Crystal  Symmetry  Theory  Splitting of the top two valence bands [eV]
BaTe₃O₇  P2₁/c, #14  r²SCAN  0.00
C₁₀H₈Cl₄O₆Pb  C2/c, #15  r²SCAN+rVV10  0.00